Within transition-state theory on optB88-vdW//r2SCAN+rVV10 (no better than guessing on published processes), the initial uptake of tricarbonyl(2,3-dimethylbutadiene)ruthenium after the inhibitor 3-hexyne (100 Pa; a full layer wherever it stays) on bare Ru(0001) versus methylated amorphous SiO2 (a model of SiOCH), with 2.8 Si-CH3 and 1.4 OH per nm² (precursor at 10 Pa) (remark: r2SCAN+rVV10 missed its lab check on sticking probabilities; first steps on ideal surfaces, not a film's selectivity; one patch of a glass that a learned potential made; the limits are for a further step that takes 1 s or no time; the slab may have a lower form; this approach missed its lab check on selectivity; uptake on Ru(0001) is rough; uptake on SiOCH may be too low) is found to have a lower limit of log10 of the uptake-rate ratio Ru(0001)/SiOCH at 250 °C of -9.9, a lower limit of log10 of the uptake-rate ratio Ru(0001)/SiOCH at 350 °C of -8.3, an orders of magnitude by which uptake on Ru(0001) is faster than on SiOCH at 250 °C, upper limit of -8.0 and an orders of magnitude by which uptake on Ru(0001) is faster than on SiOCH at 350 °C, upper limit of -5.8.